Calculated properties

formula & theory & smallest distance between two Mo atoms [Å] \\
\hline
Σ51 (117)[1-10] symmetric tilt grain boundary in bcc Mo & r²SCAN & 2.58 \\